With DFT (r2SCAN), we obtain for a gallium atom occupying a silicon lattice site (Ga_Si) (next to 1 Si, 5 Ti and 3 Zr) in Ti3Zr2Si4 (space group No. 14) (1-in-16 replacement) a substitution energy of 0.88 eV.

With DFT-LDA, we obtain for a nanosheet of monoclinic gallium monotelluride (space group No. 12) (2 layers thick) an electron affinity of 3.61 eV.

With rev-vdW-DF2, we obtain for FeYSi (space group No. 129) a density of states within about 0.2 eV of the Fermi level of 0.950 states/eV per atom.

With DFT (r2SCAN), we obtain for the (100) surface of Sr2GdO4 (space group Pbam) (9.2 Å film) a largest spin moment on one atom of 6.800 μB.

Calculations on InSb3S6 (space group No. 11) with rVV10 yield a theoretical smallest direct gap of 0.697 eV.

Calculations on Zr2Se3Te (space group No. 8) with HSE03 yield a theoretical smallest direct gap of 0.362 eV.

Calculations on the neutral aluminum vacancy (V_Al) (site 4 of 5) in Al5Ga2Sb7 (space group No. 160) (42-atom simulation cell) with BEEF-vdW yield a theoretical gap between filled and empty levels of 0.000 eV.

Calculations on the (11-20) surface of lanthanum sulfofluoride (space group No. 187) (thickness t = 16.4 Å) with r2SCAN+rVV10 yield an ionization energy of 5.32 eV.

Calculations on Lu substituting for In in InBi (space group P4/nmm) (25% Lu) with hybrid DFT (HSE06) (remark: doubtful: it relaxed to a cell whose proportions differ from the given one's by over 8%) yield a density of states within about 0.4 eV of the Fermi level of 0.291 states/eV per atom.

With DFT (r2SCAN), we obtain for a chlorine atom occupying a boron lattice site (Cl_B) in Rh3TbB2 (space group No. 191) (1-in-12 replacement) (remark: doubtful: it includes the strain energy of another functional's geometry) a substitution energy of 1.96 eV.

Calculations on the neutral tantalum vacancy (V_Ta) in a sheet of TaOI2 (32-atom simulation cell) with DFT (r2SCAN) yield a height between the outermost atoms of 4.630 Å, a mean outward shift of the defect site's first shell of neighbours of 0.108 Å and a largest shift of a host atom of 0.466 Å.

With MS-B86bl, we obtain for a phosphorus atom occupying an iridium lattice site (P_Ir) in IrBa2O4 (space group No. 139) (1-in-5 replacement) (remark: doubtful: it includes the strain energy of another functional's geometry) a substitution energy of -4.75 eV.

With DFT (r2SCAN), we obtain for the (100) surface of SnPb4Se2Te3 (space group No. 107) (thickness t = 6.7 Å) a surface energy of 0.39 J/m2.

With optB88-vdW, we obtain for the (110) surface of AlNiRuMg (space group No. 216) (thickness t = 8.4 Å) (remark: doubtful) a density of states within about 0.2 eV of the Fermi level of 0.740 states/eV per atom.

Calculations on the (010) surface of Ca2Cu2Sn (space group C2/c) (8.4 Å film) with DFT (r2SCAN) yield a work function of 3.17 eV.

Calculations on a tantalum atom occupying a titanium lattice site (Ta_Ti) in tialite (dialuminium titanium pentaoxide) (1-in-6 replacement) with MS-B86bl yield a theoretical widest gap near the Fermi level of 3.428 eV and a theoretical gap between filled and empty levels of 0.000 eV.